Computed values

one Sc atom on a free-standing pristine TiS₂ monolayer with the octahedral 1T structure
functional: r2SCAN+rVV10
remark: this method missed its lab check
binding energy at the global-minimum site with respect to the free atom, positive if bound: 6.17 eV
transition-state energy relative to the isolated atom, for passage through the sheet: -3.40 eV
energy change on moving one Sc atom from the bulk to its most stable site: -1.98 eV
ETS for penetration vs. bulk Sc: 0.79 eV

one Hf adatom on free-standing graphene containing a V3 triple vacancy
functional: rev-vdW-DF2 on r2SCAN+rVV10 geometries
remark: the same calculation in r2SCAN+rVV10 missed its lab check
binding energy at the global-minimum site with respect to the free atom, positive if bound: 9.04 eV
transition-state energy relative to the isolated atom, for passage through the sheet: -8.97 eV
energy change from an adatom on the pristine sheet to the most stable site: -7.42 eV
energy relative to an adatom on the pristine sheet at the transition state for passing through: -7.35 eV

Al (space group Fm3̄m, #225), defect pair of interstitial oxygen and off-center fluorine substituting for aluminum, pair at 2.67 Å in a cell of 108 lattice sites, no bridging host atoms, 3 Al in the first shell of F, 3 in that of O
functional: PBEsol on rescaled r2SCAN geometries
remark: not checked against measurements; takes r2SCAN's k-mesh correction, which is too large for this functional; may include binding to the vacancy beside F; the interaction reaches far, so further shells and periodic images may matter
binding energy (positive for attraction): 0.220 eV

Na/InSe monolayer with one upper-face Se monovacancy (one Na atom, no substrate)
functional: r2SCAN+rVV10
remark: this method missed its lab check
binding energy at the global-minimum site with respect to the free atom, positive if bound: 2.11 eV
transition-state energy relative to the isolated atom, for passage through the sheet: 0.19 eV
energy change on moving one Na atom from the bulk to its most stable site: -0.98 eV
ETS for penetration vs. bulk Na: 1.32 eV
energy change from an adatom on the pristine sheet to the most stable site: -0.83 eV
energy relative to an adatom on the pristine sheet at the transition state for passing through: 1.47 eV